First-principles data

| Crystal | Space group | Theory | Result |
|---|---|---|---|
| In2B2O4SeS | Cm, #8 | DFT (PBEsol) | lowest optical phonon at the zone centre (negative if imaginary) 39.77 cm⁻¹; mean electronic relative permittivity 4.913; long-wavelength refractive index (mean over directions) 2.217 |
| AlV2 | I4/mmm, #139 | r2SCAN meta-GGA | resistivity from phonons at 300 K (in the basal plane) 20.56 μΩ cm; resistivity from phonons at 300 K (along c) 112.8 μΩ cm; electron-phonon coupling constant λ 0.429; electrons' mean free path at 300 K 3.993 nm |
| Al6TaTi | C2/m, #12 | DFT (PBEsol) | bulk modulus 125 GPa |
| ZrV5Ga2N2 | Amm2 | DFT (PBEsol) | volume 12 Å³ per atom |